Calculated properties

HSE06 predicts that YIrO4 (P21/c) has a calculated band gap of 1.19 eV.
r2SCAN+rVV10 predicts that K3Re2OBr10 (I422) has a distance to the next valence band of its spin of 0.39 eV.
r2SCAN+rVV10 predicts that C14H13BrN2O2S (P-1) has an energy above hull of 293 meV/atom, a cohesive energy of 4.88 eV/atom and a density of 1.72 g/cm³.
r2SCAN gives orthorhombic Al₃Hf₂Ir₂NiSc (Amm2, no. 38) an absorption of a small sphere in water (400 to 700 nm) of 13 μm²/μm³ and an absorption of a small sphere in water (700 to 1350 nm) of 5.0 μm²/μm³.
r2SCAN gives Nb5VRh2 (P-4m2) a plasma frequency of 3.54 eV, a rms Fermi velocity of 3.78 ×10⁵ m/s, a resistivity times mean free path of 15.8 ×10⁻¹⁶ Ω m², a lowest plasma frequency of 3.34 eV, a highest plasma frequency of 3.64 eV and a resistivity times mean free path along best axis of 15.4 ×10⁻¹⁶ Ω m².
r2SCAN gives monoclinic GeRh₂Y₂ (C2/c, no. 15) a field gradient Vzz (Y) of 6.64 ×10²¹ V/m², a field gradient's asymmetry (Y) of 0.89, a field gradient Vzz (Rh) of 13.3 ×10²¹ V/m², a field gradient's asymmetry (Rh) of 0.88, a field gradient Vzz (Ge) of -5.31 ×10²¹ V/m² and a field gradient's asymmetry (Ge) of 0.41.
r2SCAN+U shifted to the HSE06 gap predicts that rhombohedral Co₅O₈Rh (R3̄m, no. 166) has a refractive index at 589 nm (across c) of 2.51 and a refractive index at 589 nm (along c) of 2.58.
r2SCAN predicts that tetragonal Ni₆PdV (P4/mmm, no. 123) has a log moment slope with log volume of 6.98 and a hydrostatic bulk modulus of 215 GPa.
r2SCAN gives orthorhombic InSc₂Zn₃ (Fmmm, no. 69) a mean Bader charge (Sc) of 1.45 e, a mean Bader charge (Zn) of -0.66 e and a mean Bader charge (In) of -0.93 e.
r2SCAN predicts that orthorhombic ordered CaMg₀.₅Zn₂.₅ (Cmcm, no. 63) has a field gradient Vzz (Mg) of 1.62 ×10²¹ V/m², a field gradient's asymmetry (Mg) of 0.36, a quadrupole coupling size (Mg) of 7.77 MHz and a highest NQR line (Mg) of 2.27 MHz.
r2SCAN predicts that tetragonal Au₆Mg (P4/mmm, no. 123) has a states at the Fermi level per eV per atom of its element (Au 5d) of 0.071.
r2SCAN gives tetragonal Ga₂Mg₂Y (I4/mmm, no. 139) a formation energy of -0.45 eV per atom.
r2SCAN predicts that rhombohedral CrNaSSe (R3m, no. 160) has an energy above hull of 7 meV/atom, a cohesive energy of 3.69 eV/atom and a density of 4.01 g/cm³.
r2SCAN predicts that orthorhombic Au₃InSn (Pmmn, no. 59) has a states at Fermi level with spin-orbit coupling of 0.38 per eV per atom.
r2SCAN predicts that orthorhombic AgBa₂Zn₅ (Cmcm, no. 63) has an interband ε2 (0.5 eV) of 109, an interband ε2 (0.75 eV) of 71, an interband ε2 (1 eV) of 47, an interband ε2 (1.25 eV) of 36, an interband ε2 (1.5 eV) of 24 and an interband ε2 (2 eV) of 14.
r2SCAN gives orthorhombic AuHfNi (Cmcm, no. 63) an interband ε2 (3 eV) of 22 and an interband ε2 (5 eV) of 9.1.